Simulation summary

Formula  Case  Method  Remark  Result
gas-phase reaction SiCl2(PH3) → SiCl2 + PH3  -  ωB97M-V//PBE0-D3(BJ)  not checked against measurements  bond dissociation enthalpy at 298 K 28.1 kJ/mol; Gibbs energy of reaction at 298 K and 1 bar -12 kJ/mol; Gibbs energy of reaction at 500 K and 1 bar -40 kJ/mol; Gibbs energy of reaction at 700 K and 1 bar -67 kJ/mol
gas-phase reaction Ag(tfac) → Ag + tfac  tfac: trifluoroacetylacetonato  r2SCAN-D4//PBE0-D3(BJ)  not checked against measurements  bond dissociation enthalpy at 298 K 247.8 kJ/mol
gas-phase reaction FeCpMe(CO)2 → FeCp(CO)2 + Me  -  ωB97M-V//PBE0-D3(BJ)  unsure, as CCSD(T) disagrees  bond dissociation enthalpy at 298 K 181.6 kJ/mol; Gibbs energy of reaction at 298 K and 1 bar 130 kJ/mol; Gibbs energy of reaction at 500 K and 1 bar 94 kJ/mol; Gibbs energy of reaction at 700 K and 1 bar 59 kJ/mol
the gas-phase reaction P(OH) → P + OH  -  ωB97M-V//PBE0-D3(BJ)  not checked against measurements  bond dissociation enthalpy at 298 K 373.8 kJ/mol; Gibbs energy of reaction at 298 K and 1 bar 343 kJ/mol; Gibbs energy of reaction at 500 K and 1 bar 321 kJ/mol; Gibbs energy of reaction at 700 K and 1 bar 299 kJ/mol